## CaAg2Si2 [I4/mmm]
r2SCAN results
density: 5.44 g/cc
energy above the convex hull of competing phases: 12 meV atom⁻¹
cohesive energy per atom: 3.73 eV atom⁻¹
total density of states (TDOS) at E_F: 0.26 per eV per atom